Computed values

We ran r2SCAN-D4//ωB97X-D3(BJ) on gaseous XeF2 (name: xenon difluoride) (remark: not checked against measurements) and found that its vertical ionization potential is 11.90 eV, its IP_ad is 12.05 eV, its vertical electron affinity is 0.51 eV, its AEA is 2.79 eV and its anion vertical detachment energy is 4.13 eV.

When the gas-phase dissociative electron attachment e⁻ + Mg(OH)(OEt) → Mg(OEt)⁻ + OH is calculated with B2GP-PLYP-D3(BJ)//ωB97X-D3(BJ) (remark: not checked against measurements), the 0 K thermochemical limit for the reaction is 3.48 eV.

When SiH2(NMe2)2 adsorbed on α-quartz SiO2(0001) with 9.7 geminal silanols per nm² (undissociated, 0.70 molecules/nm²) is calculated with r2SCAN+rVV10, the distortion energy of the surface on adsorption is 0.43 eV, the deformation energy of the adsorbate is 0.17 eV, the interaction energy (E_int) of the distorted fragments, adsorbate and surface is -1.26 eV and the adsorption energy contribution from nonlocal vdW correlation is -0.34 eV.

We ran a collision-limit estimate on r2SCAN-D4//PBE0-D3(BJ) on the gas-phase reaction Ca(MeCp)2 → Ca(MeCp) + MeCp (remark: not checked against measurements) and found that its log₁₀ of the upper-bound high-pressure-limit rate coefficient in s⁻¹ at 200 °C is -20.4, its log₁₀ of the upper-bound high-pressure-limit rate coefficient in s⁻¹ at 300 °C is -13.3 and its log₁₀ of the upper-bound high-pressure-limit rate coefficient in s⁻¹ at 400 °C is -8.4.